DFT results

* tetragonal Ag$_7$Cu$_3$ (P4mm, No. 99): PET-OMAD-S (machine-learned potential) Voigt–Reuss–Hill shear modulus 37.45 GPa, Young's modulus (Voigt–Reuss–Hill average) 102.1 GPa, elastic tensor component C$_{11}$ 172.3 GPa, elastic tensor component C$_{12}$ 82.91 GPa, elastic tensor component C$_{13}$ 116.5 GPa, elastic tensor component C$_{33}$ 140.6 GPa
* monoclinic ordered RbO$_2$I$_{0.5}$Cl$_{0.5}$ (C2/m, No. 12): MACE-MPA-0 (machine-learned potential) Voigt–Reuss–Hill shear modulus 8.80 GPa, Young's modulus (Voigt–Reuss–Hill average) 22.81 GPa, highest zone-center phonon frequency of the computed cell 750.5 cm^-1, mixing energy relative to RbO$_2$Cl and RbO$_2$I in the Cmcm structure 33.18 meV/atom, Poisson's ratio ν$_H$ in the Hill approximation 0.297, polycrystalline P-wave velocity 2.908 km s⁻¹
* orthorhombic Cr$_3$Au$_5$ (Cmmm, No. 65): PET-OMat-S (machine-learned potential) (remark: not the ground state) Voigt–Reuss–Hill shear modulus 36.51 GPa, Young's modulus (Voigt–Reuss–Hill average) 99.28 GPa, highest zone-center phonon frequency of the computed cell 215.0 cm^-1, Poisson's ratio ν$_H$ in the Hill approximation 0.360, polycrystalline P-wave velocity 3.475 km s⁻¹, transverse acoustic velocity v$_T$ in polycrystalline form 1.627 km s⁻¹
* Pd5Ag3 (Cmmm): EAM (force field) Voigt–Reuss–Hill shear modulus 40.51 GPa, Young's modulus (Voigt–Reuss–Hill average) 111.9 GPa, Poisson's ratio ν$_H$ in the Hill approximation 0.381, polycrystalline P-wave velocity 4.279 km s⁻¹, transverse acoustic velocity v$_T$ in polycrystalline form 1.876 km s⁻¹, elastic Debye temperature θ$_D$ 253.3 K
* monoclinic ordered CsK$_{0.5}$Rb$_{0.5}$Te$_2$Se (Cm, No. 8): PET-OMAD-S (machine-learned potential) (remark: doubtful: it relaxed to a cell whose proportions differ from the given one's by over 8%) Voigt–Reuss–Hill shear modulus 6.84 GPa, Young's modulus (Voigt–Reuss–Hill average) 17.82 GPa, highest zone-center phonon frequency of the computed cell 184.5 cm^-1, mixing energy relative to Cs$_2$KRbTe$_6$ and Cs$_2$KRbSe$_6$ in the Cm structure 47.31 meV/atom, Poisson's ratio ν$_H$ in the Hill approximation 0.302, polycrystalline P-wave velocity 2.291 km s⁻¹
* orthorhombic Sr$_2$Ga$_3$ (Cmcm, No. 63): PET-OMAD-S (machine-learned potential) Voigt–Reuss–Hill shear modulus 22.12 GPa, Young's modulus (Voigt–Reuss–Hill average) 54.46 GPa, Poisson's ratio ν$_H$ in the Hill approximation 0.231, polycrystalline P-wave velocity 3.663 km s⁻¹, transverse acoustic velocity v$_T$ in polycrystalline form 2.166 km s⁻¹, elastic Debye temperature θ$_D$ 237.9 K
* orthorhombic Zr$_4$CoNi (Cmme, No. 67): EAM (force field) Voigt–Reuss–Hill shear modulus 36.49 GPa, Young's modulus (Voigt–Reuss–Hill average) 99.87 GPa, highest zone-center phonon frequency of the computed cell 266.4 cm^-1, Poisson's ratio ν$_H$ in the Hill approximation 0.368, polycrystalline P-wave velocity 4.852 km s⁻¹, transverse acoustic velocity v$_T$ in polycrystalline form 2.216 km s⁻¹
* tetragonal FrLiHgS$_2$ (I-4m2, No. 119): PET-MAD-S 1.6 (machine-learned potential) Voigt–Reuss–Hill shear modulus 17.41 GPa, Young's modulus (Voigt–Reuss–Hill average) 43.10 GPa, elastic tensor component C$_{11}$ 57.95 GPa, elastic tensor component C$_{12}$ 9.03 GPa, elastic tensor component C$_{13}$ 15.49 GPa, elastic tensor component C$_{33}$ 50.55 GPa
* monoclinic Co$_2$AuAgSn$_4$ (C2/m, No. 12): MACE-MPA-0 (machine-learned potential) Voigt–Reuss–Hill shear modulus 36.07 GPa, Young's modulus (Voigt–Reuss–Hill average) 95.11 GPa, highest zone-center phonon frequency of the computed cell 204.0 cm^-1, Poisson's ratio ν$_H$ in the Hill approximation 0.318, polycrystalline P-wave velocity 3.805 km s⁻¹, transverse acoustic velocity v$_T$ in polycrystalline form 1.964 km s⁻¹
* Ca3MnGa3Ge2 (P-62m): MACE-MPA-0 (machine-learned potential) Voigt–Reuss–Hill shear modulus 28.28 GPa, Young's modulus (Voigt–Reuss–Hill average) 70.62 GPa, elastic tensor component C$_{11}$ 70.55 GPa, elastic tensor component C$_{12}$ 30.12 GPa, elastic tensor component C$_{13}$ 32.03 GPa, elastic tensor component C$_{33}$ 96.92 GPa
* PdSe6I2 (P-1): PET-OMat-S+D3(BJ) (machine-learned potential) (remark: doubtful: it relaxed to a cell whose proportions differ from the given one's by over 8%) Voigt–Reuss–Hill shear modulus 14.07 GPa, Young's modulus (Voigt–Reuss–Hill average) 35.08 GPa, Poisson's ratio ν$_H$ in the Hill approximation 0.246
* orthorhombic In$_4$Al$_4$N$_2$AsP$_5$ (Imm2, No. 44): PET-MAD-S 1.6 (machine-learned potential) Voigt–Reuss–Hill shear modulus 40.71 GPa, Young's modulus (Voigt–Reuss–Hill average) 104.7 GPa, highest zone-center phonon frequency of the computed cell 577.3 cm^-1, mixing energy relative to In$_2$Al$_2$NAs$_3$ and In$_2$Al$_2$NP$_3$ in the Amm2 structure 3.886 meV/atom, Poisson's ratio ν$_H$ in the Hill approximation 0.286, Vickers hardness predicted by an empirical model 6.147 GPa
* hexagonal LaPdGa (P-62m, No. 189): PET-OMat-S (machine-learned potential) Voigt–Reuss–Hill shear modulus 21.30 GPa, Young's modulus (Voigt–Reuss–Hill average) 58.15 GPa, elastic tensor component C$_{11}$ 94.14 GPa, elastic tensor component C$_{12}$ 44.44 GPa, elastic tensor component C$_{13}$ 76.81 GPa, elastic tensor component C$_{33}$ 107.9 GPa
* CsRb2LaF6 (C2/m): PBEsol Voigt–Reuss–Hill shear modulus 8.62 GPa, Young's modulus (Voigt–Reuss–Hill average) 23.19 GPa, Poisson's ratio ν$_H$ in the Hill approximation 0.345, polycrystalline P-wave velocity 3.065 km s⁻¹, transverse acoustic velocity v$_T$ in polycrystalline form 1.492 km s⁻¹
* tetragonal HfGeO$_4$ (I4$_1$/amd, No. 141): SevenNet-l3i5 (machine-learned potential) Voigt–Reuss–Hill shear modulus 87.78 GPa, Young's modulus (Voigt–Reuss–Hill average) 230.2 GPa, elastic tensor component C$_{11}$ 360.3 GPa, elastic tensor component C$_{12}$ 77.91 GPa, elastic tensor component C$_{13}$ 134.7 GPa, elastic tensor component C$_{33}$ 433.7 GPa
* orthorhombic MnCr$_2$TaO$_8$ (Cmmm, No. 65): PET-OMat-S (machine-learned potential) (remark: not the ground state) Voigt–Reuss–Hill shear modulus 76.20 GPa, Young's modulus (Voigt–Reuss–Hill average) 200.4 GPa, Poisson's ratio ν$_H$ in the Hill approximation 0.315, polycrystalline P-wave velocity 6.817 km s⁻¹, transverse acoustic velocity v$_T$ in polycrystalline form 3.541 km s⁻¹, elastic Debye temperature θ$_D$ 536.2 K
* Co5GaBC (Imm2): MACE-MPA-0 (machine-learned potential) Voigt–Reuss–Hill shear modulus 84.42 GPa, Young's modulus (Voigt–Reuss–Hill average) 223.0 GPa, highest zone-center phonon frequency of the computed cell 568.3 cm^-1, mixing energy relative to Co$_5$GaB$_2$ and Co$_5$GaC$_2$ in the Immm structure -17.12 meV/atom, Poisson's ratio ν$_H$ in the Hill approximation 0.321, polycrystalline P-wave velocity 6.183 km s⁻¹
* monoclinic AgSi$_2$P$_3$ (Cm, No. 8): r2SCAN Voigt–Reuss–Hill shear modulus 45.56 GPa, Young's modulus (Voigt–Reuss–Hill average) 117.6 GPa, Poisson's ratio ν$_H$ in the Hill approximation 0.291, polycrystalline P-wave velocity 6.490 km s⁻¹, transverse acoustic velocity v$_T$ in polycrystalline form 3.524 km s⁻¹, elastic Debye temperature θ$_D$ 435.8 K
* orthorhombic La$_3$Pd$_2$Au$_3$ (Cmcm, No. 63): PET-OMAD-S (machine-learned potential) Voigt–Reuss–Hill shear modulus 19.96 GPa, Young's modulus (Voigt–Reuss–Hill average) 55.49 GPa, Poisson's ratio ν$_H$ in the Hill approximation 0.390, polycrystalline P-wave velocity 3.196 km s⁻¹, transverse acoustic velocity v$_T$ in polycrystalline form 1.357 km s⁻¹, elastic Debye temperature θ$_D$ 159.8 K
* rhombohedral InSbO$_3$ (R-3, No. 148): MACE-MPA-0+D3(BJ) (machine-learned potential) Voigt–Reuss–Hill shear modulus 19.24 GPa, Young's modulus (Voigt–Reuss–Hill average) 49.32 GPa, elastic tensor component C$_{11}$ 128.5 GPa, elastic tensor component C$_{12}$ 48.78 GPa, elastic tensor component C$_{13}$ 15.49 GPa, elastic tensor component C$_{33}$ 27.77 GPa
* monoclinic CaPb$_2$SnTe$_4$ (P2/m, No. 10): PBEsol Voigt–Reuss–Hill shear modulus 25.14 GPa, Young's modulus (Voigt–Reuss–Hill average) 63.42 GPa, Poisson's ratio ν$_H$ in the Hill approximation 0.261, polycrystalline P-wave velocity 3.353 km s⁻¹, transverse acoustic velocity v$_T$ in polycrystalline form 1.906 km s⁻¹, elastic Debye temperature θ$_D$ 197.7 K
* rhombohedral BaPdCuSi (R3m, No. 160): PET-MAD-S 1.6 (machine-learned potential) Voigt–Reuss–Hill shear modulus 23.95 GPa, Young's modulus (Voigt–Reuss–Hill average) 63.68 GPa, elastic tensor component C$_{11}$ 121.9 GPa, elastic tensor component C$_{12}$ 52.64 GPa, elastic tensor component C$_{13}$ 32.23 GPa, elastic tensor component C$_{33}$ 92.32 GPa
* cubic AuBiTe (P2$_1$3, No. 198): PET-OMat-S (machine-learned potential) Voigt–Reuss–Hill shear modulus 7.86 GPa, Young's modulus (Voigt–Reuss–Hill average) 22.48 GPa, elastic tensor component C$_{11}$ 62.67 GPa, elastic tensor component C$_{12}$ 49.03 GPa, elastic tensor component C$_{44}$ 8.64 GPa, Poisson's ratio ν$_H$ in the Hill approximation 0.430
* tetragonal WPd$_8$ (I4/mmm, No. 139): EAM (force field) Voigt–Reuss–Hill shear modulus 39.02 GPa, Young's modulus (Voigt–Reuss–Hill average) 108.6 GPa, elastic tensor component C$_{11}$ 247.8 GPa, elastic tensor component C$_{12}$ 109.0 GPa, elastic tensor component C$_{13}$ 150.3 GPa, elastic tensor component C$_{33}$ 187.8 GPa